DFT results

formula	symmetry	system	theory	remark	electron work function [eV]
CmO₂	Fm-3m, #225	(110)-oriented surface, 9.5 Å thin film	r2SCAN	doubtful	4.5